DFT-PBEsol predicts that cleavage along a (0001) plane doped with S at Co sites in hexagonal Co (P63/mmc, no. 194) (4.78 S atoms/nm² (1 per 4 primitive surface cells), charge-neutral supercell, cleaved between atomic layers 1.98 Å apart) (remark: not checked against measurements) has an ideal work of separation to form two relaxed surfaces of 3.87 J/m^2.

PBEsol on rescaled r2SCAN geometries predicts that cleavage along a (111) plane doped with Bi at Al sites in cubic Al (Fm-3m, no. 225) (3.63 Bi atoms/nm² (1 per 4 primitive surface cells), charge-neutral supercell, cleaved between atomic layers 2.30 Å apart) (remark: not checked against measurements; the guests' form in the crystal is probably only metastable) has an ideal work of separation to form two relaxed surfaces of 0.906 J/m^2.

DFT-r2SCAN predicts that cleavage along a (110) plane doped with Sn at Cu sites in cubic Cu (Fm-3m, no. 225) (2.77 Sn atoms/nm² (1 per 4 primitive surface cells), charge-neutral supercell, cleaved between atomic layers 1.26 Å apart) (remark: not checked against measurements) has an ideal work of separation to form two relaxed surfaces of 2.95 J/m^2.